Formula & System & Functional & Remark & Result \\
\hline
amorphous Si3N4 surface with 4.3 NH2 nm⁻² and 4.3 NH nm⁻² & reaction C5HF6O2* + H2O → Hhfac + OH* at a full inhibitor layer of hexafluoroacetylacetone (enol) (bound by Hhfac + NH2* → C5HO2F6* + NH3; 1.7 per nm²), 1.16 nm² periodic slab, gas held at 10 Pa & transition-state theory on rev-vdW-DF2//r2SCAN+rVV10 & r2SCAN+rVV10 missed its lab check on layers' densities and losses; its edge-sharing tetrahedra may be unusually reactive; one patch of a glass that a learned potential made; the slab has a lower form & activation energy of the reaction from the adsorbed state, from the local Arrhenius slope at 250 °C 1.04 eV; log10 of the surface reaction rate constant relative to the adsorbed state, k in s⁻¹, T = 250 °C 0.4; log10 of the backward rate constant (s⁻¹) at 250 °C -2.2; Arrhenius desorption energy E_des of the gaseous product, T = 250 °C 0.63 eV; base-10 logarithm of the product desorption rate constant in s⁻¹ at 250 °C 11.2; decadic logarithm of the reaction probability per incident molecule at 250 °C -12.9 \\
bare Ru(0001) & reaction Hf(NMe2)4 → C8H23HfN4* + H* (by C-H scission; Hf(NMe2)4 = tetrakis(dimethylamido)hafnium) at a full inhibitor layer of 3-hexyne (bound by hexyne → C6H9* + ½ H2; 3.2 per nm²), 1.57 nm² cell, gas at 10 Pa & transition-state theory on rev-vdW-DF2//r2SCAN+rVV10 & not checked against measurements; with estimated vibrations & activation energy of the reaction from the adsorbed state, from the local Arrhenius slope at 250 °C 1.79 eV; log10 of the surface reaction rate constant relative to the adsorbed state, k in s⁻¹, T = 250 °C -8.7; decadic logarithm of the reaction probability per incident molecule at 250 °C -21.7 \\
bare Cu(111) & reaction Hf(OtBu)4 → C16H35HfO4* + H* (by C-H scission; Hf(OtBu)4 = tetrakis(tert-butoxo)hafnium) at a full inhibitor layer of pyridine (bound by pyridine → C5H4N* + ½ H2; 4.7 per nm²), 1.48 nm² cell, gas at 10 Pa & transition-state theory on optB88-vdW//r2SCAN+rVV10 & not checked against measurements; a higher saddle may lie on the way; the inhibitors move aside, over an unknown barrier; with estimated vibrations & activation energy of the reaction from the adsorbed state, from the local Arrhenius slope at 250 °C 3.17 eV; log10 of the surface reaction rate constant relative to the adsorbed state, k in s⁻¹, T = 250 °C -19.0; log10 of the backward rate constant (s⁻¹) at 250 °C 9.5; decadic logarithm of the reaction probability per incident molecule at 250 °C -29.6 \\
methylated amorphous SiO2 with 2.8 Si-CH3/nm² and 1.4 OH/nm² (model of SiOCH) & reaction O-H* + TiBr4 → O-TiBr3* + HBr, 1.45 nm² periodic slab, gas held at 10 Pa & transition-state theory on r2SCAN+rVV10 & this method missed its lab check on sticking probabilities; one patch of a glass that a learned potential made; the slab may have a lower form & activation energy of the reaction from the adsorbed state, from the local Arrhenius slope at 250 °C 0.39 eV; log10 of the attempt frequency for reaction from the adsorbed state in s⁻¹ at 250 °C 12.9; log10 of the surface reaction rate constant relative to the adsorbed state, k in s⁻¹, T = 250 °C 9.1; log10 of the backward rate constant (s⁻¹) at 250 °C 7.1; decadic logarithm of the reaction probability per incident molecule at 250 °C -4.0 \\